{"formula": "(2×1)-reconstructed Si(100) surface with each dimer atom capped by a single H", "case": "etch step (*Si)2(*SiH)Si(CH3) + HCl(g) → (*Si)2SiCl(CH3) + *SiH2 (HCl breaking the Si-Si dimer bond), A_cell = 1.18 nm²", "xc": "transition-state theory on rev-vdW-DF2//r2SCAN+rVV10", "remark": "r2SCAN+rVV10 missed its lab check on barriers", "log10 reaction rate (s⁻¹ per free site, from gas, 1 Torr, 25 °C)": -13.0, "log10 reaction rate (s⁻¹ per free site, from gas, 1 Torr, 250 °C)": -6.2, "log10 reaction rate (s⁻¹ per free site, from gas, 1 Torr, 600 °C)": -2.5, "base-10 logarithm of the first-order rate constant in s⁻¹ for reaction of the adsorbed reactant at 25 °C": -6.3, "base-10 logarithm of the first-order rate constant in s⁻¹ for reaction of the adsorbed reactant at 250 °C": 1.4}